| formula | symmetry | functional | result |
|---|---|---|---|
| In₀.₁₈₇₅Ga₀.₈₁₂₅As₀.₅₆₂₅P₀.₄₃₇₅/InAlAs (In fraction 0.125), coherently strained to (001)-oriented GaAs | - | HSE06 + spin-orbit coupling | barrier height for electrons going from the first layer to the second layer 0.0910 eV; barrier height for holes going from the first layer to the second layer 0.255 eV; computed bandgap of the first layer 1.52 eV; computed bandgap of the second layer 1.87 eV |
| ZnSnAs₂(101) on a Te(10-10) substrate | - | r2SCAN+rVV10 with HSE06 band edges | barrier height for holes going from the film to the substrate 0.145 eV; barrier height for electrons going from the substrate to the film 0.377 eV |
| YSb(100)/AlSb(100) junction | - | r2SCAN+rVV10 | shortest film–substrate distance 2.91 Å; interface dipole potential step ΔV -1.03 eV |
| monoclinic Na₃CuTa₄O₁₂ | Pm | r2SCAN | shear modulus 91 GPa; E 226 GPa |